[PBE0-D3(BJ)//ωB97X-D3(BJ)] gaseous SnH3(NHMe), name: trihydrido(methylamido)tin (remark: not checked against measurements; the ion is at best metastable): AEA = -0.21 eV, first VDE of the corresponding monoanion = 1.07 eV
[r2SCAN-D4//ωB97X-D3(BJ)] gaseous SiEtF, name: ethylfluorosilicon (remark: this method's mean absolute error is over its lab check's limit): AEA = 0.67 eV
[ωB97M-V//ωB97X-D3(BJ)] gaseous NHSiMe3, name: trimethylsilylaminyl radical: AEA = 1.79 eV
[CCSD(T)//ωB97X-D3(BJ)] gaseous SnH2Me2, name: dihydridodimethyltin (remark: not checked against measurements; the ion is at best metastable): AEA = -0.71 eV, first VDE of the corresponding monoanion = 0.59 eV
[ωB97M-V//ωB97X-D3(BJ)] gaseous CrO2Me, name: methyldioxochromium (remark: not checked against measurements): AEA = 2.95 eV
[CCSD(T)//ωB97X-D3(BJ)] gaseous GaH3(SMe2), name: (dimethyl sulfide)trihydridogallium (remark: not checked against measurements; the ion is at best metastable; a dipole-bound anion wouldn't show in this basis): adiabatic electron affinity (AEA) with the anion as a loose complex of fragments = -0.16 eV
[ωB97M-V//ωB97X-D3(BJ)] gaseous AlMe2(vinyl), name: dimethyl(vinyl)aluminium (remark: not checked against measurements; the ion is at best metastable): AEA = -0.09 eV, first VDE of the corresponding monoanion = 0.60 eV
[ωB97M-V//ωB97X-D3(BJ)] gaseous BHEt, name: ethylhydridoboron (remark: not checked against measurements; a ground state's spin is unsure): AEA = 0.19 eV, first VDE of the corresponding monoanion = 0.44 eV